[HISS] zinc on the aluminum site near the interface of a-Al₂O₃ on a-In₃GaZn₂O₈, 4-coordinated site (all O) in amorphous Al₂O₃, 0.3 Å away from interface 1 (remark: one site in one model; involves a charge at which the stack's own anions bond to each other; the same calculation in HSE06 missed its lab check): effective U for charge state 0 = 0.58 eV